Computed values

Sc2As [P-62m, No. 189] by DFT (r2SCAN) → formation energy from the elements -1.1 eV atom⁻¹
Pd8Zn2In [Immm, No. 71] by DFT (r2SCAN) → mean Pd Bader volume 16.7 Å3, mean Zn Bader volume 11.0 Å3, mean In Bader volume 14.3 Å3
RbNpVBr6 [P-31c, No. 163] by r2SCAN+U → Np magnetic moment 3.78 Bohr magnetons, V magnetic moment 2.61 Bohr magnetons
Ag3(CO3)2 [P-1, No. 2] by hybrid DFT (HSE06) → computed Eg^dir 1.07 eV
LiNp4O12 [P-1, No. 2] by hybrid DFT (HSE06) → computed band gap Eg 2.8 eV
Zr3NbPd2 [P4/mmm, No. 123] by DFT (r2SCAN) → absolute value of the nuclear quadrupole coupling constant of palladium 81.6 MHz, highest NQR transition frequency for Pd 24.5 MHz
YCo3Si2 [Imma] by DFT (r2SCAN) → ρ × λ (worst axis) 41.3 ×10⁻¹⁶ Ω m²
C10H12F6FeN4O6S2 [P-1] by r2SCAN+rVV10 → zz component of the Fe electric-field-gradient tensor in its principal axis system 20.1 ×10²¹ V/m², Fe quadrupolar asymmetry parameter ηQ 0.05, zz component of the S electric-field-gradient tensor in its principal axis system -2.68 ×10²¹ V/m², S quadrupolar asymmetry parameter ηQ 0.54, absolute value of the nuclear quadrupole coupling constant of sulfur 4.50 MHz, highest NQR transition frequency for S 2.36 MHz